At the r2SCAN level, Sc3Mo2Ge4 (Pnma) shows a distance between nearest germanium atoms of 2.51 Å, a distance between the nearest molybdenum and germanium atoms of 2.55 Å and a distance between the nearest scandium and germanium atoms of 2.69 Å. According to r2SCAN, monoclinic CuGa6Zn (No. 12) has a distance between the nearest copper and gallium atoms of 2.53 Å, a distance between nearest gallium atoms of 2.55 Å and a distance between the nearest zinc and gallium atoms of 2.56 Å.